{"compound": "cotunnite-type CaH2", "space_group": "Pnma", "system": "neutral Ca vacancy, 24-atom cell, Ca-rich", "method": "r2SCAN meta-GGA", "formation enthalpy [eV]": 4.10}